{"compound": "amorphous oxide with a metal composition of In:Ga:Zn = 2:1:1", "system": "O atom (bonded to 1 In, 1 Ga and 1 Zn at 1.83 to 2.13 Å), quenched sample no. 2, free of defects", "method": "LAK on r2SCAN geometries", "remark": "such values missed their lab check; a learned potential made the glass", "quadrupole coupling C_Q of ¹⁷O [MHz]": 4.72}
{"compound": "amorphous In-Ga-Zn oxide (In:Ga:Zn = 4:1:1)", "system": "O atom (neighbours In at 2.06 Å (which has 5 O), In at 2.08 Å (6 O), In at 2.12 Å (6 O); 2.97 Å from the defect) at an O vacancy holding one H (charge -1; as H on metal; the missing O was bonded to 3 In and 1 Zn; nearest metals Zn at 1.6 Å, In at 2.1 Å, In at 2.2 Å, In at 3.6 Å and In at 3.7 Å)", "method": "LAK on r2SCAN geometries", "remark": "such values missed their lab check; a learned potential made the glass; it may ionize in a larger cell; metals trap two of the electrons, and in HSE06 such forms are almost never as stable as charge +1; includes a lasting rearrangement of the glass", "quadrupole coupling C_Q of ¹⁷O [MHz]": 3.47, "field-gradient asymmetry η": 0.85}
{"compound": "InGaZnO4 (amorphous, quench rate = 270 K/ps)", "system": "O atom (bonded to 2 Ga and 1 Zn at 1.82 to 1.99 Å), quenched sample no. 4, free of defects", "method": "r2SCAN with semicore states", "remark": "such values missed their lab check; a learned potential made the glass", "quadrupole coupling C_Q of ¹⁷O [MHz]": 5.50}
{"compound": "amorphous In-Ga-Zn oxide (In:Ga:Zn = 3:1:1)", "system": "O atom (bonded to 3 In at 2.07 to 2.25 Å), defect-free, quenched sample 4", "method": "HSE06 on r2SCAN geometries", "remark": "such values missed their lab check; a learned potential made the glass", "quadrupole coupling C_Q of ¹⁷O [MHz]": 5.15}
{"compound": "amorphous oxide with a metal composition of In:Ga:Zn = 1:4:1", "system": "O atom (bonded to 2 Ga and 1 Zn at 1.84 to 1.96 Å), quenched sample no. 1, free of defects", "method": "HSE06 on r2SCAN geometries", "remark": "such values missed their lab check; a learned potential made the glass", "quadrupole coupling C_Q of ¹⁷O [MHz]": 6.71}
{"compound": "amorphous Ga2O3", "system": "O atom (bonded to 3 Ga; 2.67 Å from the defect) at an O vacancy holding two H (charge 0; as two H on metals; the missing O was bonded to 3 Ga; nearest metals Ga at 1.6 Å, Ga at 1.8 Å, Ga at 2.7 Å, Ga at 2.8 Å and Ga at 3.4 Å)", "method": "LAK on r2SCAN geometries", "remark": "such values missed their lab check; a learned potential made the glass", "quadrupole coupling C_Q of ¹⁷O [MHz]": 4.31}
{"compound": "amorphous oxide with a metal composition of In:Ga:Zn = 3:1:2", "system": "O atom (bonded to 3 In and 1 Zn at 2.09 to 2.29 Å), quenched sample no. 7, free of defects", "method": "r2SCAN with semicore states", "remark": "such values missed their lab check; a learned potential made the glass; the sign means little, as η is near 1", "quadrupole coupling C_Q of ¹⁷O [MHz]": -2.21}
{"compound": "amorphous oxide with a metal composition of In:Ga:Zn = 1:3:6", "system": "O atom (bonded to 1 Ga and 2 Zn; 3.03 Å from the defect) at an O vacancy holding one H (charge +1; as H on metal; the missing O was bonded to 1 Ga and 3 Zn; nearest metals Zn at 1.7 Å, Zn at 1.9 Å, Zn at 2.2 Å, Ga at 2.9 Å and Zn at 2.9 Å)", "method": "r2SCAN", "remark": "such values missed their lab check; a learned potential made the glass", "quadrupole coupling C_Q of ¹⁷O [MHz]": 5.59, "field-gradient asymmetry η": 0.08}
{"compound": "amorphous oxide with a metal composition of In:Ga:Zn = 5:1:3", "system": "O atom (bonded to 1 In, 1 Ga and 1 Zn at 1.83 to 2.15 Å), quenched sample no. 3, free of defects", "method": "r2SCAN", "remark": "such values missed their lab check; a learned potential made the glass", "quadrupole coupling C_Q of ¹⁷O [MHz]": 3.32, "field-gradient asymmetry η": 0.72}
{"compound": "amorphous In-Ga-Zn oxide (In:Ga:Zn = 5:1:6)", "system": "O atom (bonded to 2 In and 1 Zn at 1.86 to 2.08 Å), defect-free, quenched sample 1", "method": "HSE06 on r2SCAN geometries", "remark": "such values missed their lab check; a learned potential made the glass", "quadrupole coupling C_Q of ¹⁷O [MHz]": 3.44}
{"compound": "amorphous oxide with a metal composition of In:Ga:Zn = 10:1:1", "system": "O atom (bonded to 3 In and 1 Zn at 2.02 to 2.19 Å), quenched sample no. 4, free of defects", "method": "r2SCAN", "remark": "such values missed their lab check; a learned potential made the glass", "quadrupole coupling C_Q of ¹⁷O [MHz]": -2.46, "field-gradient asymmetry η": 0.60}
{"compound": "amorphous indium zinc oxide with an atomic In:Zn ratio of 1:1", "system": "O atom (bonded to 3 In; to 3 In and 1 Zn without the defect; 2.42 Å from the defect) at an O vacancy (charge +2; the missing O was bonded to 4 In; nearest metals In at 2.1 Å, In at 2.3 Å, In at 2.3 Å, In at 2.6 Å and Zn at 3.0 Å)", "method": "HSE06 on r2SCAN geometries", "remark": "such values missed their lab check; a learned potential made the glass", "quadrupole coupling C_Q of ¹⁷O [MHz]": 4.58}
{"compound": "amorphous indium gallium oxide with an atomic In:Ga ratio of 1:1", "system": "O atom (bonded to 1 In and 2 Ga; to 2 In and 2 Ga without the defect; 3.35 Å from the defect) at an O vacancy holding two H (charge +2; as one H on metal and a hydroxyl; the missing O was bonded to 2 In and 1 Ga; nearest metals Ga at 1.9 Å, In at 2.3 Å, In at 2.3 Å, Ga at 3.6 Å and In at 3.7 Å)", "method": "r2SCAN", "remark": "such values missed their lab check; a learned potential made the glass", "quadrupole coupling C_Q of ¹⁷O [MHz]": 4.52, "field-gradient asymmetry η": 0.81}
{"compound": "amorphous oxide with a metal composition of In:Ga:Zn = 1:3:2", "system": "O atom (bonded to 2 Ga and 1 Zn at 1.83 to 1.89 Å), quenched sample no. 4, free of defects", "method": "LAK on r2SCAN geometries", "remark": "such values missed their lab check; a learned potential made the glass", "quadrupole coupling C_Q of ¹⁷O [MHz]": 4.68}
{"compound": "amorphous oxide with a metal composition of In:Ga:Zn = 1:2:1", "system": "O atom (bonded to 1 In and 2 Ga at 1.86 to 2.16 Å) (the higher in coupling of 2 such), quenched sample no. 4, free of defects", "method": "r2SCAN", "remark": "such values missed their lab check; a learned potential made the glass", "quadrupole coupling C_Q of ¹⁷O [MHz]": 5.87, "field-gradient asymmetry η": 0.40}
{"compound": "amorphous oxide with a metal composition of In:Ga:Zn = 4:2:3", "system": "O atom (bonded to 3 In and 1 Zn; 3.63 Å from the defect) at interstitial H (charge -1; as H on metal; nearest metals In at 1.9 Å, Ga at 2.0 Å, Ga at 2.1 Å, Ga at 2.8 Å and Zn at 3.4 Å)", "method": "HSE06 on r2SCAN geometries", "remark": "such values missed their lab check; a learned potential made the glass; usually not the lowest form at this charge", "quadrupole coupling C_Q of ¹⁷O [MHz]": 1.44}
{"compound": "amorphous In-Ga-Zn oxide (In:Ga:Zn = 2:1:2)", "system": "O atom (bonded to 1 In, 1 Ga and 1 Zn; 3.03 Å from the defect) at interstitial H (charge -1; as H on metal; nearest metals Zn at 1.6 Å, Zn at 1.7 Å, Ga at 2.8 Å, Zn at 3.3 Å and Ga at 3.3 Å)", "method": "HSE06 on r2SCAN geometries", "remark": "such values missed their lab check; a learned potential made the glass; usually not the lowest form at this charge", "quadrupole coupling C_Q of ¹⁷O [MHz]": 5.09}
{"compound": "amorphous In-Ga-Zn oxide (In:Ga:Zn = 2:3:1)", "system": "O atom (bonded to 1 In, 1 Ga and 1 Zn at 1.80 to 2.14 Å), defect-free, quenched sample 2", "method": "LAK on r2SCAN geometries", "remark": "such values missed their lab check; a learned potential made the glass", "quadrupole coupling C_Q of ¹⁷O [MHz]": 4.53}